Computed values

Task: estimate the harmonic transition-state theory on optB88-vdW//rev-vdW-DF2 result for Hf(NH)F3* + H* → Hf(NH)F2* + HF* on HfN(100) (Hf/N termination) (remark: the same calculation in rev-vdW-DF2 missed its lab check on barriers; freeing the products takes more than this barrier; a much lower path may exist; no saddle, and the path may rise further; a reactant or product has no intact minimum).
Answer: common logarithm of the rate constant of the forward reaction in s⁻¹ per site, at 200 °C and unit coverages -21.3, common logarithm of the rate constant of the forward reaction in s⁻¹ per site, at 300 °C and unit coverages -15.2 and common logarithm of the rate constant of the forward reaction in s⁻¹ per site, at 400 °C and unit coverages -10.9

Q: What does harmonic transition-state theory on optB88-vdW//rev-vdW-DF2 give for Ni(CO)<sub>4</sub>* → Ni(CO)<sub>3</sub>* + CO* on the (110) face of NiAl, Al/Ni-terminated, with 5.3 CH<sub>3</sub> nm⁻² preadsorbed (supercell area of 0.94 nm²) (remark: the same calculation in rev-vdW-DF2 missed its lab check on clean surfaces' barriers; may be too fast, as any rise to the separated fragments isn't counted)?
A: The log10 of the rate constant of the forward reaction in s⁻¹ at 200 °C is 10.9, the log10 of the rate constant of the forward reaction in s⁻¹ at 300 °C is 11.1 and the log10 of the rate constant of the forward reaction in s⁻¹ at 400 °C is 11.3.